Calculated properties

According to r2SCAN+U, GdNi7O12 in Im-3, #204 has a shear modulus of 71 GPa and a Young's modulus of 191 GPa.

According to r²SCAN, ScHfN (10-13) in P3m1, #156 has a surface energy of 1.76 J/m2.

At the r²SCAN level, Ti3VO in Pm-3m, #221 (remark: the magnetic order is undecided) shows a largest atomic moment of 1.00 μB, a magnetisation of 0.00 T, a size of the spin polarisation at Fermi level of 0.00 % and a lead of parallel spins over the best other order of 0.0 meV per magnetic atom.

At the r2SCAN+rVV10 level, Na2ZnI4 in Pnma, #62 shows a net magnetic moment of 0.00 μB/atom.